First-principles data

According to PBEsol, Sn_In in Cu5In (P-62m) (1 in 6) has an energy of substitution of -0.01 eV.
According to MACE-MPA-0 (machine-learned potential), Cd substituting for Sc in Sc2HfIn (P4/mmm) (1 in 16) has an energy of substitution of 0.48 eV.
According to PET-OMat-S (machine-learned potential), Na substituting for K in KBrF6 (R-3m) (1 in 8) has an energy of substitution of 0.82 eV.
According to r²SCAN+rVV10, Pb substituting for Ga in In2GaP2Sb (Imm2) (1 in 5) has an energy of substitution of 1.91 eV.
At the r²SCAN+rVV10 level, P_Sb (site 2 of 3) in SbTe (P-3m1) (1 in 24) shows an energy of substitution of 0.89 eV.
At the LDA level, N substituting for O (site 1 of 4) in Ba2Ta5O9 (P4/mmm) (1 in 18) (remark: doubtful: it includes the strain energy of another functional's geometry) shows an energy of substitution of 1.47 eV.
According to HSE06, Si_Ga (site 1 of 3) in As2Ga3In3Sb4 (Pmm2) (1 in 6) (remark: doubtful: it includes the strain energy of another functional's geometry) has an energy of substitution of 1.52 eV.
At the LDA level, Cd_In (site 8 of 8) in As5In8Sb3 (Pm) (1 in 16) (remark: doubtful: it includes the strain energy of another functional's geometry) shows an energy of substitution of 0.59 eV.
At the r²SCAN level, Li substituting for Si in Co2FeSi (Fm-3m) (1 in 8) shows an energy of substitution of 1.15 eV.
According to BEEF-vdW, Zn_Al in Al2NTi6 (P-3m1) (1 in 6) (remark: doubtful: it includes the strain energy of another functional's geometry) has an energy of substitution of 0.69 eV.
According to r²SCAN, O_C in CSi5 (Cmc2_1) (1 in 6) has an energy of substitution of -3.16 eV.
According to r²SCAN, Fe_Ge in Heusler Co2GeMn (1 in 8) has an energy of substitution of 0.40 eV.